DFT results

PBEsol run on cubic Rb₂LiAlF₆ [No. 225] finished: low-frequency dielectric constant = 10.9